DFT results

Crystal, System, Theory, Remark, Result
zircon-type ZrSiO4, "defect pair of interstitial H and an O-site vacancy, charge 0, spin 1/2, about Cs symmetry, nucleus: O with 1 Si at 1.63 Å and 2 Zr at 2.09 to 2.27 Å, 5.83 Å from the atom with the most spin", HSE, this charge is never the stable one, isotropic ¹⁷O hyperfine coupling a -9.94 MHz; axial ¹⁷O hyperfine coupling b (A∥ = a + 2b) -0.63 MHz; quadrupole coupling eQVzz/h of ¹⁷O -2.98 MHz; field-gradient asymmetry η 0.70; net spin on the atom (in its Voronoi cell) 0.007 electrons; net s spin on the atom (in its PAW sphere) 0.001 electrons
bare GaN(10-10), "surface Ga atom (bonded to H and 3 N; 0.2 Å above the adsorbate-free surface's top heavy atom) beside reacted SiH4 (split into SiH3 (on N) and H (on Ga)), coverage 1.01 per nm²", HSE06 ΔSCF on r2SCAN+rVV10 geometries, "its lab check passed, but had no case like this; its calibration, in a metal, may not carry over; other products may be lower", "core-level Ga 2p3/2 binding energy (from the vacuum level of the adsorbate-free surface, calibrated to one measured line) 1121.97 eV"